[WC] CoFe, (110) film, about 8 Å thick, with Pt for the outermost Fe: average DOS within approximately ±0.2 eV of the Fermi level = 1.084 states/eV per atom, spin polarisation in the vicinity of the Fermi level = -65.86 %, maximum spin magnetic moment on a single atom = 2.727 μB
[HSE06] VNbO4 in Pmc21 (remark: doubtful: it includes the strain energy of another functional's geometry): ΔH_f = -2.71 eV per atom
[HISS] MoRh2O6 in P42/mnm, (001) facet, 18.0-Å-thick slab (remark: doubtful): calculated bandgap = 1.04 eV
[PET-OMat-S (machine-learned potential)] GaPt3Ba2 in Pmm2, neutral missing Ba atom (next to 4 Ga and 8 Pt), 24 atoms per supercell, pure elements as reference: E_f = 2.94 eV
[PET-MAD-S 1.6 (machine-learned potential)] In3SbTe6 in Pm (remark: doubtful: it includes the strain energy of another functional's geometry): energy relative to the composition-weighted average of In2Te3 and Sb2Te3 in their R-3m forms = -13.36 meV per atom
[PBEsol] Au2Tl2ThTe4 in C2/m, Pb-for-Tl substitution, 1 out of 8: a-axis lattice constant = 16.88 Å, unit-cell parameter b = 4.561 Å, cell length c = 8.282 Å, average distance from the dopant site to its 9 nearest neighbors = 3.456 Å, volume change per atom = -0.596 %
[SevenNet-l3i5 (machine-learned potential)] In2AgNb in P4/mmm, Mg-for-Ag substitution, 1 out of 8: substitution energy E_sub = -0.41 eV
[HSE06] Fe2HfGe in Fm-3m, neutral missing Ge atom, 32 atoms per supercell (remark: doubtful: the moment doesn't fit the electron count, so bands are partly filled on this k-mesh): calculated E_LUMO − E_HOMO = 0.000 eV, total spin moment m_s of the cell = 29.25 μB, maximum spin magnetic moment on a single atom = 2.807 μB
[BEEF-vdW] Pt2Cu3Al2 in R3m, (11-20) surface, 6.9 Å film: work function Φ = 4.82 eV
[HISS+SOC] MoTiCN in P-3m1, Nb-for-Ti substitution (next to 6 N), 1 out of 8 (remark: doubtful: the cells may be in different spin or electronic states, so their differences needn't come from the stated change): average DOS within approximately ±0.4 eV of the Fermi level = 0.349 states/eV per atom
[PBEsol] Sn2Pt2S7Te in Cm, neutral Te-on-Sn antisite (next to 5 S and 1 Te), 24-atom cell, from the pure elements: E_f = 1.61 eV
[PBEsol] ordered Ge0.4375Si0.5625 in Cm, neutral missing Si atom (site 4 of 9), 48 atoms per supercell (remark: doubtful: it relaxed to a cell whose proportions differ from the given one's by over 8%): calculated E_LUMO − E_HOMO = 0.000 eV
[r2SCAN+SOC] MgCd5S2Te4 in Cm, neutral Mg interstitial, 24-atom cell, from the pure elements (remark: doubtful: it includes the strain energy of another functional's geometry): E_f = 0.76 eV
[vdW-DF3-opt1] InTi4N2S in P-6m2: average DOS within approximately ±0.4 eV of the Fermi level = 0.503 states/eV per atom
[r²SCAN] SnGaPt4Y4 in P4/m: volume = 21.6 Å³/atom
[HSE06] Zn2Mg6S3O2SeTe2 in Pmm2 (remark: doubtful: it includes the strain energy of another functional's geometry): energy relative to the composition-weighted average of Zn8S3O2SeTe2 and Mg8S3O2SeTe2 in their Pmm2 forms = 47.18 meV per atom